Computed values

free-standing (001) slab of antipolar orthorhombic (Pbca) HfO$_{2}$ with 6 cation layers, indexed on a 10.0 × 5.2 × 5.0 Å cell, bare, doped with 2 N for O and 1 O vacancy per 52 Å² cell, dopants in the outermost cation layer | PBEsol on r2SCAN+rVV10 geometries (remark: the same calculation in r2SCAN+rVV10 missed its lab check; includes a rearrangement of a face with the dopants in the middle) | E$_{seg}$ relative to the film center (negative favors segregation): -1.070 eV per N
freestanding Hf$_{0.5}$Zr$_{0.5}$O$_{2}$ membrane with (001) faces and 6 cation layers, derived from the monoclinic P21/c polymorph, Hf and Zr in alternate planes, 2×1 cell, bare, doped with 2 N for O and 1 O vacancy per 53 Å² cell, dopants in the outermost cation layer at the face with the lower vacuum level before doping | LDA on r2SCAN+rVV10 geometries (remark: the same calculation in r2SCAN+rVV10 missed its lab check; the doped film is only metastable with the dopants in the middle) | E$_{seg}$ relative to the film center (negative favors segregation): -0.722 eV per N
isolated slab with 6 metal-atom layers built from bulk ferroelectric Pca21 ZrO$_{2}$ in the (010) orientation, polar axis c, 2×1 cell, bare, doped with 2 N for O and 1 O vacancy per 54 Å² cell, dopants in the second cation layer | LDA on r2SCAN+rVV10 geometries (remark: the same calculation in r2SCAN+rVV10 missed its lab check; the doped film is only metastable; includes a rearrangement of a face with the dopants in the middle) | E$_{seg}$ relative to the film center (negative favors segregation): -0.071 eV per N